Relaxed structures from a DFT study of atomic C adsorbed on Si-terminated tetragonal WSi2(112) precovered with 4.8 F per nm²

They can include metastable forms and reference structures, such as a clean host or a free molecule. Learned potentials proposed many of the starting structures, and made any amorphous part.

A slab (F6Si60W24), relaxed in rev-vdW-DF2 with the first 48 atoms held:
90
Lattice="12.8777 0 0 -3.2607 9.6582 0 0 0 25" pbc="T T F"
Si 3.079 3.092 6
Si 9.518 3.092 6
Si -0.154 6.311 6
Si 6.285 6.311 6
Si 3.051 9.531 6
Si 9.49 9.531 6
Si 5.51 2.3 6.67
Si 11.949 2.3 6.67
Si 2.276 5.519 6.67
Si 8.715 5.519 6.67
Si -0.957 8.739 6.67
Si 5.482 8.739 6.67
W 1.479 1.485 7.322
W 7.918 1.485 7.322
W 4.685 4.705 7.322
W 11.124 4.705 7.322
W 1.451 7.924 7.322
W 7.89 7.924 7.322
Si 3.887 0.671 7.973
Si 10.326 0.671 7.973
Si 0.654 3.89 7.973
Si 7.093 3.89 7.973
Si 3.86 7.109 7.973
Si 10.299 7.109 7.973
Si 3.085 3.098 8.643
Si 9.524 3.098 8.643
Si -0.148 6.317 8.643
Si 6.29 6.317 8.643
Si 3.057 9.537 8.643
Si 9.496 9.537 8.643
W 5.493 2.283 9.294
W 11.932 2.283 9.294
W 2.26 5.503 9.294
W 8.699 5.503 9.294
W -0.973 8.722 9.294
W 5.465 8.722 9.294
Si 1.462 1.468 9.946
Si 7.901 1.468 9.946
Si 4.668 4.688 9.946
Si 11.107 4.688 9.946
Si 1.435 7.907 9.946
Si 7.874 7.907 9.946
Si 3.893 0.676 10.616
Si 10.332 0.676 10.616
Si 0.66 3.896 10.616
Si 7.099 3.896 10.616
Si 3.866 7.115 10.616
Si 10.304 7.115 10.616
W 3.082 3.097 11.257
W 9.521 3.097 11.257
W -0.151 6.316 11.257
W 6.288 6.316 11.257
W 3.055 9.536 11.257
W 9.494 9.536 11.257
Si 5.509 2.302 11.874
Si 11.948 2.302 11.874
Si 2.276 5.521 11.874
Si 8.715 5.521 11.874
Si -0.957 8.741 11.874
Si 5.482 8.741 11.874
Si 1.45 1.459 12.795
Si 7.889 1.459 12.795
Si 4.656 4.678 12.795
Si 11.095 4.679 12.795
Si 1.423 7.898 12.795
Si 7.861 7.898 12.795
W 3.908 0.694 13.146
W 10.347 0.693 13.146
W 0.675 3.913 13.146
W 7.114 3.913 13.146
W 3.881 7.132 13.146
W 10.319 7.132 13.146
Si 3.037 3.053 13.874
Si 9.476 3.053 13.874
Si -0.196 6.273 13.874
Si 6.243 6.272 13.874
Si 3.01 9.492 13.874
Si 9.448 9.492 13.874
Si 5.558 2.358 14.479
Si 11.997 2.358 14.479
Si 2.325 5.577 14.479
Si 8.764 5.578 14.479
Si -0.908 8.797 14.479
Si 5.531 8.797 14.479
F 5.514 2.314 16.093
F 11.953 2.314 16.093
F 2.281 5.533 16.093
F 8.719 5.534 16.093
F -0.953 8.753 16.093
F 5.487 8.752 16.093

A slab (F6Si60W24), relaxed in rev-vdW-DF2 with the first 48 atoms held:
90
Lattice="12.8777 0 0 -3.2607 9.6582 0 0 0 25" pbc="T T F"
Si 3.079 3.092 6
Si 9.518 3.092 6
Si -0.154 6.311 6
Si 6.285 6.311 6
Si 3.051 9.531 6
Si 9.49 9.531 6
Si 5.51 2.3 6.67
Si 11.949 2.3 6.67
Si 2.276 5.519 6.67
Si 8.715 5.519 6.67
Si -0.957 8.739 6.67
Si 5.482 8.739 6.67
W 1.479 1.485 7.322
W 7.918 1.485 7.322
W 4.685 4.705 7.322
W 11.124 4.705 7.322
W 1.451 7.924 7.322
W 7.89 7.924 7.322
Si 3.887 0.671 7.973
Si 10.326 0.671 7.973
Si 0.654 3.89 7.973
Si 7.093 3.89 7.973
Si 3.86 7.109 7.973
Si 10.299 7.109 7.973
Si 3.085 3.098 8.643
Si 9.524 3.098 8.643
Si -0.148 6.317 8.643
Si 6.29 6.317 8.643
Si 3.057 9.537 8.643
Si 9.496 9.537 8.643
W 5.493 2.283 9.294
W 11.932 2.283 9.294
W 2.26 5.503 9.294
W 8.699 5.503 9.294
W -0.973 8.722 9.294
W 5.465 8.722 9.294
Si 1.462 1.468 9.946
Si 7.901 1.468 9.946
Si 4.668 4.688 9.946
Si 11.107 4.688 9.946
Si 1.435 7.907 9.946
Si 7.874 7.907 9.946
Si 3.893 0.676 10.616
Si 10.332 0.676 10.616
Si 0.66 3.896 10.616
Si 7.099 3.896 10.616
Si 3.866 7.115 10.616
Si 10.304 7.115 10.616
W 3.097 3.109 11.314
W 9.509 3.094 11.263
W -0.158 6.317 11.253
W 6.29 6.308 11.265
W 3.054 9.527 11.26
W 9.489 9.534 11.261
Si 5.491 2.308 11.875
Si 11.943 2.3 11.879
Si 2.278 5.504 11.892
Si 8.712 5.519 11.871
Si -0.964 8.733 11.875
Si 5.481 8.736 11.875
Si 1.425 1.442 12.69
Si 4.701 4.732 12.653
Si 7.908 1.436 12.757
Si 11.093 4.664 12.797
Si 1.401 7.906 12.764
Si 7.863 7.891 12.794
W 10.348 0.69 13.149
W 3.873 7.136 13.148
W 10.311 7.127 13.147
W 3.902 0.702 13.168
W 0.682 3.91 13.153
W 7.131 3.916 13.177
Si 9.498 3.04 13.878
Si -0.247 6.295 13.861
Si 6.228 6.253 13.884
Si 3.041 9.427 13.888
Si 9.443 9.501 13.879
Si 2.856 2.903 14.043
Si 5.763 2.135 14.302
Si 12.005 2.38 14.501
Si 8.805 5.56 14.49
Si 2.117 5.795 14.483
Si 5.647 8.706 14.484
Si -0.973 8.857 14.489
F 3.546 3.545 15.403
F 11.924 2.307 16.114
F 8.742 5.509 16.104
F 2.057 5.845 16.095
F 5.548 8.69 16.098
F -0.997 8.77 16.103

A slab (CF6Si60W24), relaxed in rev-vdW-DF2 with the first 48 atoms held:
91
Lattice="12.8777 0 0 -3.2607 9.6582 0 0 0 22.5" pbc="T T F"
Si 3.079 3.092 6
Si 9.518 3.092 6
Si -0.154 6.311 6
Si 6.285 6.311 6
Si 3.051 9.531 6
Si 9.49 9.531 6
Si 5.51 2.3 6.67
Si 11.949 2.3 6.67
Si 2.276 5.519 6.67
Si 8.715 5.519 6.67
Si -0.957 8.739 6.67
Si 5.482 8.739 6.67
W 1.479 1.485 7.322
W 7.918 1.485 7.322
W 4.685 4.705 7.322
W 11.124 4.705 7.322
W 1.451 7.924 7.322
W 7.89 7.924 7.322
Si 3.887 0.671 7.973
Si 10.326 0.671 7.973
Si 0.654 3.89 7.973
Si 7.093 3.89 7.973
Si 3.86 7.109 7.973
Si 10.299 7.109 7.973
Si 3.085 3.098 8.643
Si 9.524 3.098 8.643
Si -0.148 6.317 8.643
Si 6.29 6.317 8.643
Si 3.057 9.537 8.643
Si 9.496 9.537 8.643
W 5.493 2.283 9.294
W 11.932 2.283 9.294
W 2.26 5.503 9.294
W 8.699 5.503 9.294
W -0.973 8.722 9.294
W 5.465 8.722 9.294
Si 1.462 1.468 9.946
Si 7.901 1.468 9.946
Si 4.668 4.688 9.946
Si 11.107 4.688 9.946
Si 1.435 7.907 9.946
Si 7.874 7.907 9.946
Si 3.893 0.676 10.616
Si 10.332 0.676 10.616
Si 0.66 3.896 10.616
Si 7.099 3.896 10.616
Si 3.866 7.115 10.616
Si 10.304 7.115 10.616
W 3.068 3.111 11.282
W 9.522 3.095 11.259
W -0.148 6.303 11.268
W 6.282 6.314 11.266
W 3.054 9.53 11.261
W 9.495 9.538 11.259
Si 5.51 2.301 11.877
Si 11.948 2.282 11.868
Si 2.286 5.532 11.919
Si 8.717 5.518 11.872
Si -0.969 8.749 11.875
Si 5.482 8.741 11.869
Si 4.678 4.721 12.699
Si 1.453 1.447 12.765
Si 7.898 1.451 12.769
Si 11.098 4.686 12.819
Si 1.416 7.886 12.772
Si 7.853 7.892 12.791
W 3.919 0.68 13.139
W 10.339 0.687 13.141
W 7.11 3.912 13.146
W 10.313 7.137 13.14
W 0.673 3.917 13.246
W 3.897 7.166 13.169
Si 3.18 2.949 13.895
Si 9.461 3.061 13.87
Si -0.21 6.299 13.898
Si 6.245 6.262 13.88
Si 3.024 9.48 13.872
Si 9.451 9.493 13.871
Si 5.766 2.182 14.492
Si 11.915 2.325 14.464
Si 8.74 5.611 14.482
Si -0.81 8.71 14.481
Si 5.588 8.772 14.483
C 2.099 4.193 14.673
Si 2.495 5.957 14.865
F 5.673 2.196 16.105
F 11.923 2.333 16.077
F 8.707 5.547 16.096
F -0.913 8.736 16.092
F 5.529 8.73 16.097
F 2.072 6.54 16.304

A slab (CF6Si60W24), relaxed in rev-vdW-DF2 with the first 48 atoms held:
91
Lattice="12.8777 0 0 -3.2607 9.6582 0 0 0 22.5" pbc="T T F"
Si 3.079 3.092 6
Si 9.518 3.092 6
Si -0.154 6.311 6
Si 6.285 6.311 6
Si 3.051 9.531 6
Si 9.49 9.531 6
Si 5.51 2.3 6.67
Si 11.949 2.3 6.67
Si 2.276 5.519 6.67
Si 8.715 5.519 6.67
Si -0.957 8.739 6.67
Si 5.482 8.739 6.67
W 1.479 1.485 7.322
W 7.918 1.485 7.322
W 4.685 4.705 7.322
W 11.124 4.705 7.322
W 1.451 7.924 7.322
W 7.89 7.924 7.322
Si 3.887 0.671 7.973
Si 10.326 0.671 7.973
Si 0.654 3.89 7.973
Si 7.093 3.89 7.973
Si 3.86 7.109 7.973
Si 10.299 7.109 7.973
Si 3.085 3.098 8.643
Si 9.524 3.098 8.643
Si -0.148 6.317 8.643
Si 6.29 6.317 8.643
Si 3.057 9.537 8.643
Si 9.496 9.537 8.643
W 5.493 2.283 9.294
W 11.932 2.283 9.294
W 2.26 5.503 9.294
W 8.699 5.503 9.294
W -0.973 8.722 9.294
W 5.465 8.722 9.294
Si 1.462 1.468 9.946
Si 7.901 1.468 9.946
Si 4.668 4.688 9.946
Si 11.107 4.688 9.946
Si 1.435 7.907 9.946
Si 7.874 7.907 9.946
Si 3.893 0.676 10.616
Si 10.332 0.676 10.616
Si 0.66 3.896 10.616
Si 7.099 3.896 10.616
Si 3.866 7.115 10.616
Si 10.304 7.115 10.616
W 3.098 3.084 11.286
W 9.514 3.09 11.267
W -0.153 6.327 11.257
W 6.284 6.309 11.264
W 3.044 9.535 11.263
W 9.496 9.538 11.26
Si 5.525 2.306 11.92
Si 11.949 2.292 11.877
Si 2.275 5.524 11.877
Si 8.713 5.521 11.871
Si -0.979 8.74 11.867
Si 5.49 8.736 11.871
Si 4.703 4.698 12.703
Si 7.891 1.444 12.783
Si 1.435 1.468 12.757
Si 11.078 4.673 12.785
Si 1.43 7.928 12.777
Si 7.849 7.884 12.796
W 10.352 0.684 13.147
W 0.658 3.925 13.137
W 3.879 7.135 13.144
W 10.31 7.126 13.142
W 7.148 3.92 13.167
W 3.91 0.697 13.251
Si 9.48 3.045 13.885
Si 2.928 3.207 13.903
Si -0.226 6.287 13.856
Si 6.228 6.267 13.882
Si 3.052 9.492 13.892
Si 9.436 9.501 13.87
Si 11.907 2.46 14.484
Si 8.747 5.611 14.484
Si 2.151 5.772 14.486
Si -1.011 8.792 14.465
Si 5.515 8.826 14.488
C 4.159 2.119 14.683
Si 5.939 2.472 14.847
F 11.919 2.363 16.096
F 8.709 5.559 16.098
F 2.16 5.691 16.101
F -0.978 8.76 16.078
F 5.486 8.755 16.101
F 6.518 2.074 16.295

A slab (CF6Si60W24), relaxed in rev-vdW-DF2 with the first 48 atoms held:
91
Lattice="12.8777 0 0 -3.2607 9.6582 0 0 0 22.5" pbc="T T F"
Si 3.079 3.092 6
Si 9.518 3.092 6
Si -0.154 6.311 6
Si 6.285 6.311 6
Si 3.051 9.531 6
Si 9.49 9.531 6
Si 5.51 2.3 6.67
Si 11.949 2.3 6.67
Si 2.276 5.519 6.67
Si 8.715 5.519 6.67
Si -0.957 8.739 6.67
Si 5.482 8.739 6.67
W 1.479 1.485 7.322
W 7.918 1.485 7.322
W 4.685 4.705 7.322
W 11.124 4.705 7.322
W 1.451 7.924 7.322
W 7.89 7.924 7.322
Si 3.887 0.671 7.973
Si 10.326 0.671 7.973
Si 0.654 3.89 7.973
Si 7.093 3.89 7.973
Si 3.86 7.109 7.973
Si 10.299 7.109 7.973
Si 3.085 3.098 8.643
Si 9.524 3.098 8.643
Si -0.148 6.317 8.643
Si 6.29 6.317 8.643
Si 3.057 9.537 8.643
Si 9.496 9.537 8.643
W 5.493 2.283 9.294
W 11.932 2.283 9.294
W 2.26 5.503 9.294
W 8.699 5.503 9.294
W -0.973 8.722 9.294
W 5.465 8.722 9.294
Si 1.462 1.468 9.946
Si 7.901 1.468 9.946
Si 4.668 4.688 9.946
Si 11.107 4.688 9.946
Si 1.435 7.907 9.946
Si 7.874 7.907 9.946
Si 3.893 0.676 10.616
Si 10.332 0.676 10.616
Si 0.66 3.896 10.616
Si 7.099 3.896 10.616
Si 3.866 7.115 10.616
Si 10.304 7.115 10.616
W 6.287 6.307 11.234
W 3.083 3.089 11.259
W 9.523 3.109 11.259
W -0.164 6.32 11.269
W 3.056 9.533 11.259
W 9.489 9.526 11.278
Si 5.519 2.292 11.874
Si 11.961 2.32 11.871
Si 2.286 5.536 11.88
Si 8.711 5.503 11.888
Si -0.954 8.723 11.891
Si 5.464 8.736 12.02
Si 7.836 7.928 12.557
Si 4.65 4.63 12.729
Si 1.497 1.518 12.754
Si 11.083 4.697 12.799
Si 1.431 7.901 12.805
Si 7.894 1.399 12.875
W 3.921 0.688 13.144
W 0.678 3.949 13.139
W 3.87 7.078 13.142
W 10.42 0.744 13.168
W 7.118 3.905 13.152
W 10.252 7.147 13.187
Si 9.458 3.018 13.847
Si 9.583 9.626 13.828
Si 3.052 3.041 13.883
Si 6.202 6.194 13.91
Si -0.22 6.302 13.881
Si 3.043 9.408 13.935
C 7.981 7.258 14.387
Si 5.649 2.246 14.471
Si 11.963 2.52 14.478
Si 2.377 5.521 14.499
Si -0.903 8.842 14.511
Si 8.649 5.502 14.563
Si 7.192 8.794 15.008
F 5.587 2.244 16.087
F 11.923 2.373 16.088
F 8.934 5.239 16.13
F 2.288 5.478 16.112
F -0.965 8.774 16.125
F 6.855 8.805 16.571

A slab (F6Si60W24), relaxed in rev-vdW-DF2 with the first 48 atoms held:
90
Lattice="12.8777 0 0 -3.2607 9.6582 0 0 0 22.5" pbc="T T F"
Si 3.079 3.092 6
Si 9.518 3.092 6
Si -0.154 6.311 6
Si 6.285 6.311 6
Si 3.051 9.531 6
Si 9.49 9.531 6
Si 5.51 2.3 6.67
Si 11.949 2.3 6.67
Si 2.276 5.519 6.67
Si 8.715 5.519 6.67
Si -0.957 8.739 6.67
Si 5.482 8.739 6.67
W 1.479 1.485 7.322
W 7.918 1.485 7.322
W 4.685 4.705 7.322
W 11.124 4.705 7.322
W 1.451 7.924 7.322
W 7.89 7.924 7.322
Si 3.887 0.671 7.973
Si 10.326 0.671 7.973
Si 0.654 3.89 7.973
Si 7.093 3.89 7.973
Si 3.86 7.109 7.973
Si 10.299 7.109 7.973
Si 3.085 3.098 8.643
Si 9.524 3.098 8.643
Si -0.148 6.317 8.643
Si 6.29 6.317 8.643
Si 3.057 9.537 8.643
Si 9.496 9.537 8.643
W 5.493 2.283 9.294
W 11.932 2.283 9.294
W 2.26 5.503 9.294
W 8.699 5.503 9.294
W -0.973 8.722 9.294
W 5.465 8.722 9.294
Si 1.462 1.468 9.946
Si 7.901 1.468 9.946
Si 4.668 4.688 9.946
Si 11.107 4.688 9.946
Si 1.435 7.907 9.946
Si 7.874 7.907 9.946
Si 3.893 0.676 10.616
Si 10.332 0.676 10.616
Si 0.66 3.896 10.616
Si 7.099 3.896 10.616
Si 3.866 7.115 10.616
Si 10.304 7.115 10.616
W 3.082 3.097 11.257
W 9.521 3.098 11.257
W -0.151 6.317 11.257
W 6.288 6.317 11.258
W 3.054 9.536 11.257
W 9.494 9.536 11.257
Si 5.509 2.302 11.874
Si 11.948 2.302 11.874
Si 2.276 5.522 11.874
Si 8.715 5.521 11.874
Si -0.957 8.741 11.874
Si 5.482 8.741 11.874
Si 1.449 1.459 12.796
Si 7.889 1.46 12.794
Si 4.655 4.679 12.796
Si 11.095 4.679 12.794
Si 1.422 7.899 12.794
Si 7.861 7.898 12.795
W 3.908 0.694 13.146
W 10.346 0.694 13.146
W 0.675 3.913 13.146
W 7.113 3.913 13.146
W 3.88 7.133 13.146
W 10.319 7.132 13.146
Si 3.035 3.053 13.874
Si 9.476 3.055 13.873
Si -0.197 6.275 13.873
Si 6.241 6.273 13.875
Si 3.01 9.493 13.873
Si 9.446 9.492 13.874
Si 5.557 2.359 14.479
Si 11.996 2.36 14.479
Si 2.324 5.579 14.478
Si 8.762 5.579 14.48
Si -0.908 8.797 14.479
Si 5.529 8.798 14.479
F 5.514 2.314 16.093
F 11.953 2.315 16.093
F 2.279 5.536 16.093
F 8.719 5.535 16.094
F -0.951 8.752 16.093
F 5.485 8.754 16.094
